DFT results

Task: estimate the r²SCAN result for Ce on Hf's site in HfZrO4 (P21) (an ordered alloy).
Answer: number of singly occupied orbitals in the 0 charge state 0.0, number of singly occupied orbitals in the -1 charge state 1, number of singly occupied orbitals in the -2 charge state 0.0 and number of singly occupied orbitals in the -3 charge state 1

Task: estimate the rev-vdW-DF2 result for inward migration of atomic boron at the (10-10) surface of ruthenium (B at 1.4 at./nm², from its strongest binding site on the surface to its strongest within 2.15 Å below it) (remark: not checked against measurements).
Answer: ZPE-uncorrected overall barrier 1.50 eV, zero-point energy correction to the barrier -0.01 eV and pre-exponential factor at 300 °C 6.4e+12 s⁻¹